Calculated properties

Sr4Au9Ga13 (P-6m2, No. 187) / r2SCAN / volume per atom 20.3 Å³/atom